{"compound": "AlMoO6Sc2", "space_group": "#146", "method": "r2SCAN+U", "specific heat at constant volume at 298 K [J g⁻¹ K⁻¹]": 0.595}